Calculated properties

At the MACE-MPA-0 (machine-learned potential) level, a neutral Nb vacancy in TaNb2CN2 [Immm] (30-atom cell, from the pure elements) shows a ΔE<sub>f</sub> of 0.91 eV.
At the DFT-LDA level, a neutral V<sub>Zr</sub> center in monoclinic HfZrO<sub>4</sub> (HZO) [Pc] (24-atom host supercell, chemical potentials taken from the elemental phases) (remark: doubtful: it includes the strain energy of another functional's geometry) shows a ΔE<sub>f</sub> of 16.97 eV.